First-principles data

GGA-PBEsol run on Heusler TiCo2Sn (space group Fm-3m) finished: calculated band gap = 0.00 eV
revTPSS run on Ba2Sr2TeSe3 (space group P4/mmm), 1 + 1 superlattice finished: calculated band gap = 2.01 eV
HSE06@PBE run on molybdenum(IV) telluride (MoTe₂), ultrathin sheet, 180°-twisted bilayer, Te-on-Te stacking (remark: doubtful: the step to a band edge, which was taken from another method's bands, may not hold here) finished: calculated band gap = 1.47 eV
PBE+D3(BJ) run on SnTe₂Zn, ultrathin sheet, 2L, θ = 180°, Te-over-hollow registry finished: calculated band gap = 0.21 eV
GGA-PBE run on BiPd₂Sn (space group No. 187) finished: calculated band gap = 0.00 eV
HSE06@PBE run on ordered AlP₀.₅As₀.₂₅Sb₀.₂₅ (space group No. 82) finished: calculated band gap = 1.82 eV
GGA-PBE run on L10 FeNi finished: calculated band gap = 0.00 eV
r²SCAN run on Sr2SeSO6 (space group P-1), 2 + 2 superlattice finished: calculated band gap = 4.01 eV